First-principles data

With DFT-HSE06, we obtain for the neutral H interstitial in Cs2ThBr5I [#107] (36-atom host supercell) a computed largest gap near EF of 4.212 eV, a computed E_LUMO − E_HOMO of 4.212 eV and a cell spin magnetic moment of 1 Bohr magnetons.